{"formula": "MoTe4Ti", "sg": "P-3m1, no. 164", "xc": "rev-vdW-DF2", "volume [A^3/atom]": 26.1}